Simulation summary

1. Cd16PdTe16 (space group R3m): r²SCAN calculated density 5.77 g/cm³, cohesive energy Ec 2.27 eV per atom
2. As6S5 (space group P1): r²SCAN+rVV10 calculated density 3.58 g/cm³, ΔE vs. competing phases 29 meV atom⁻¹, cohesive energy Ec 3.19 eV per atom
3. Ti3Cu2Ga (space group Fd-3m): r²SCAN calculated density 6.32 g/cm³, ΔE vs. competing phases 71 meV atom⁻¹, cohesive energy Ec 4.34 eV per atom, DOS at the Fermi level 0.81 per eV per atom
4. La3Al5O12 (space group Ia-3d): r²SCAN calculated density 5.19 g/cm³, ΔE vs. competing phases 69 meV atom⁻¹, cohesive energy Ec 6.66 eV per atom